C3H8N10O (P-1, triclinic)
functional: r2SCAN+rVV10
m_e*: 11.00 m0

C14H17NO5 (P21, monoclinic)
functional: r2SCAN+rVV10
m_e*: 22.00 m0

Lu2Ge2O7 (P-1, triclinic)
functional: DFT (r2SCAN)
m_e*: 0.40 m0

ReTl2I4Cl2 (C2/m, monoclinic)
functional: r2SCAN+rVV10
m_e*: 1.10 m0

AuGdOSe (Cmme, orthorhombic)
functional: DFT (r2SCAN)
m_e*: 0.86 m0

BaHo2CoO5 (Pnma)
functional: r2SCAN+U
m_e*: 5.50 m0

Os2MgO6 (P42/mnm, tetragonal)
functional: DFT (r2SCAN)
m_e*: 1.40 m0

V4Bi3YO16 (C222, orthorhombic)
functional: DFT (r2SCAN)
m_e*: 2.20 m0

Co2Fe3Nb(PO4)6 (R3)
functional: r2SCAN+U
m_e*: 25.00 m0

C20H38N2O8 (P-1, triclinic)
functional: r2SCAN+rVV10
m_e*: 8.70 m0

beta-NbBiO4
functional: DFT (r2SCAN)
m_e*: 1.70 m0

Ca4SiBr4 (C2/m, monoclinic)
functional: r2SCAN+rVV10
m_e*: 0.51 m0